Computed values

Crystal; Space group; System; Functional; Remark; Result
MgCaB14; No. 74; Ca monovacancy (VCa); r2SCAN with HSE06 band edges; -; "ε(+1/0) − Ev 0.40 eV; Ec − ε(+1/0) 1.37 eV; ε(0/−1) − Ev 0.72 eV; Ec − ε(0/−1) 1.05 eV; ε(−1/−2) − Ev 1.29 eV; Ec − ε(−1/−2) 0.48 eV"
SrB2O4; Pbcn; (001) surface, ending in O over B; DFT-r2SCAN; -; perpendicular relaxation of the outermost oxygen atoms away from the slab's central plane -0.23 Å
V2O5; No. 12; Si atom occupying a vanadium lattice site (Si(V)); r2SCAN+rVV10 with HSE06 band edges; -; "unpaired electron number in the q = +2 state 1; unpaired electron number in the q = +1 state 0.00; unpaired electron number in the q = 0 state 1; unpaired electron number in the q = -1 state 0.00"
AcSF; P4/nmm; Fe on Ac's site; r2SCAN with HSE06 band edges; -; photoluminescence linewidth at 300 K for recombination of a conduction-band electron with the defect in charge state 0 0.54 eV
LaFeAsO; P4/nmm; (113) surface, ending in 0.5 As (out of Fe2As2) over La, from the bulk band edges; DFT-r2SCAN; -; ionisation energy 3.16 eV
Ta3LaSr2O11; No. 71; neutral Ta monovacancy (VTa), 4i, frac. coords. 0 0 0.14, μ_Ta at the Ta-rich limit; DFT-r2SCAN; -; defect formation energy 14.19 eV
CaO2; No. 15; (110) face, top layer CaO, then 2 O; DFT-r2SCAN; -; work function Φ 4.65 eV
monoclinic HfO2; No. 14; O–S defect pair (O(i)–S(O)); DFT-HSE06; "S_O–O_i(+6) has rearranged away from the named sites; S_O–O_i(+6) may not be converged; the host may rearrange around S_O(+6); S_O(+6) may not be converged"; binding energy (S(O)•••••• + O(i)× ⇌ (S(O)-O(i))••••••, positive = bound) 3.33 eV